At the PET-OMAD-S (machine-learned potential) level, B2 ScAl (+2.4% biaxial (001) strain at constant perpendicular cell length) shows a strain energy of 9.969 meV per atom and a mean biaxial stress (tension positive) of 3.396 GPa. According to PET-MAD-S 1.6 (machine-learned potential), trigonal Y2InGaSe6 (P-3m1) has a frequency of the lowest Γ-point optical mode (negative values denote imaginary frequencies) of -45.14 cm^-1. According to DFT (PBE), an ultrathin sheet of GaS (in the unit cell of GaSe) has an electron affinity of 4.74 eV. At the DFT (PBEsol) level, trigonal Zn2SeTe (P3m1) (-1% isotropic strain within the (11-20) plane) shows a lattice strain perpendicular to the (11-20) planes of 0.854 %.